First-principles data

Formula  Symmetry  System  Theory  Remark  Defect formation energy [eV]
TaPt12Al3  P4/mmm  neutral B interstitial, 32-atom cell, from the pure elements  PET-OMAD-S (machine-learned potential)  -  1.52
InGa3P3As  R3m  neutral P-on-Ga antisite (site 2 of 3), 32-atom cell, from the pure elements  DFT (r2SCAN)  doubtful  2.82
Rb2H2SeO2Cl4  No. 36  neutral missing H atom (V_H) (site 1 of 2), 44-atom cell, chemical potentials of the pure elements  DFT (LDA)  doubtful: it includes the strain energy of another functional's geometry  3.37
Cd5Hg2ZnS8  P1  neutral Cd interstitial, 32-atom cell, from the pure elements  hybrid DFT (HSE06)  -  1.13
Ta3Mo2Cr3N4  No. 99  neutral missing Ta atom (V_Ta) (site 3 of 3), 48-atom cell, chemical potentials of the pure elements  DFT (PBEsol)  -  3.65
Cd4Zn3S5Te2  No. 160  neutral missing S atom (V_S) (site 1 of 5), 42-atom cell, chemical potentials of the pure elements  PET-OMat-S (machine-learned potential)  -  2.31
Mg2Cd4S3Se3  No. 156  neutral missing Se atom (V_Se) (next to 1 Cd and 3 Mg), 48-atom cell, chemical potentials of the pure elements  r2SCAN+rVV10  doubtful: it includes the strain energy of another functional's geometry  3.88
InAl5Sb6  No. 6  neutral missing Sb atom (V_Sb) (site 4 of 6), 24-atom cell, chemical potentials of the pure elements  DFT (PBEsol)  -  2.85
Zr4Co7Ge6  Im-3m  neutral Co vacancy (6-fold site), 34-atom cell, from the pure elements  DFT (LDA)  -  2.15
MoRuIrO6  No. 156  neutral H at an interstitial site (H_i), 36-atom cell, chemical potentials of the pure elements  DFT (r2SCAN)  doubtful  0.82
Sc3CoAg2  No. 65  neutral missing Ag atom (V_Ag) (next to 6 Ag and 8 Sc), 36-atom cell, chemical potentials of the pure elements  DFT (LDA)  doubtful: it includes the strain energy of another functional's geometry  1.77
Cd3Zn5S5Se3  No. 8  neutral Cu at an interstitial site (Cu_i), 32-atom cell, chemical potentials of the pure elements  DFT (r2SCAN)  -  2.62
Ba4SrSn3O12  No. 229  neutral interstitial Ba (Ba_i), 40-atom cell, chemical potentials of the pure elements  r2SCAN+SOC  doubtful: it includes the strain energy of another functional's geometry  -0.10
Pd4Sn  No. 43  neutral missing Pd atom (V_Pd) (12-fold site), 30-atom cell, Pd-rich growth conditions  SG4  doubtful: it includes the strain energy of another functional's geometry  1.25
Pd8Si2S  P-1  neutral Si vacancy, 33-atom cell, from the pure elements  DFT (PBEsol)  doubtful: it relaxed to a cell whose proportions differ from the given one's by over 8%  3.09
Ca2Ir3Si  No. 166  neutral missing Si atom (V_Si), 24-atom cell, chemical potentials of the pure elements  MACE-MPA-0 (machine-learned potential)  -  2.79